Calculations on a Ga atom (bonded to 4 N at 1.87 to 1.99 Å; 3.0 Å from the defect's centre; 1.4 Å into the GaN from the interface at the N face (000-1) of GaN) at a Si dangling bond (backed by three N) (charge 0; spin moment 1 μB; 1.0 Å into the amorphous Si3N4 from the interface at the N face (000-1) of GaN) in a stack of slab of GaN with Si3N4-covered polar faces with PBEsol ΔSCF on HSE06 geometries (remark: atoms' shifts narrowly missed their lab check; one small model of the interface) yield a contribution of initial-state effects to the gallium 2p XPS shift compared with the same atom without the defect of 0.02 eV and a Ga 2p ΔBE, final-state part (with defect minus without, same atom) of -0.04 eV.